Simulation summary

| crystal | space group | theory | result |
|---|---|---|---|
| HfNiBC | P4/nmm | r²SCAN | reflectance (450 nm) 45 %; reflectance (550 nm) 47 %; reflectance (633 nm) 53 %; reflectance (650 nm) 54 % |
| SnSe2 | Fd-3m | r2SCAN+rVV10 | electron density of states mass 0.75 m_e; effective density of conduction states at 300 K 1.6e+19 per cm³; distance to the next conduction band 0.00 eV; hole mass 0.66 m_e; hole density of states mass 5.1 m_e; effective density of valence states at 300 K 2.9e+20 per cm³ |
| CePt5 | P6/mmm, #191 | r²SCAN | density 16.7 g/cm³ |
| Al2O6Sb | P42/mnm, #136 | r²SCAN | electrons per atom (filled shells, Al 3p) 0.6; band centre from the Fermi level (filled shells, Al 3p) -3.78 eV; electrons per atom (filled shells, Sb 5s) 0.7; band centre from the Fermi level (filled shells, Sb 5s) -8.07 eV; electrons per atom (filled shells, Sb 5p) 1.1; band centre from the Fermi level (filled shells, Sb 5p) -4.65 eV |
| Zn3Al4Cr2O12 | C2/m | r2SCAN+U | electron mass (at 5° from the normal to the ab plane) 1.3 m_e; electron mass (at 5° from a) 2.1 m_e; electron mass (along b) 2.8 m_e |
| C26H32N6NiO8 | P-1, #2 | r2SCAN+rVV10 | field gradient Vzz (Ni) 5.83 ×10²¹ V/m²; field gradient's asymmetry (Ni) 0.69; quadrupole coupling size (Ni) 22.8 MHz; highest NQR line (Ni) 12.3 MHz |
| Cs3NbSe4 | Pnma, #62 | r2SCAN+rVV10 shifted to the HSE06 gap | refractive index at 589 nm (along a) 2.30; refractive index at 589 nm (along b) 2.32; refractive index at 589 nm (along c) 2.30 |
| BiIn2MnS6 | P21/m, #11 | r2SCAN+rVV10 | hole density of states mass 4.4 m_e; effective density of valence states at 300 K 2.4e+20 per cm³; distance to the next valence band of its spin 0.02 eV |
| Ag5Ga7Y | Imm2, #44 | r²SCAN | electrons per atom (filled shells, Ga 4p) 2.2; band centre from the Fermi level (filled shells, Ga 4p) -3.67 eV |
| CoPt2 | Cmcm, #63 | r²SCAN | bulk modulus 230 GPa |
| BiCa2NbO6 | Cmc21, #36 | r²SCAN | electrons per atom (filled shells, Bi 6s) 1.7; band centre from the valence band top (filled shells, Bi 6s) -7.95 eV; electrons per atom (filled shells, Bi 6p) 1.4; band centre from the valence band top (filled shells, Bi 6p) -3.15 eV; electrons per atom (filled shells, Nb 4d) 2.7; band centre from the valence band top (filled shells, Nb 4d) -3.74 eV |
| Zr2TiAgN | P4/mmm | r²SCAN | mean interband ε2 from 800 to 2500 nm 27 |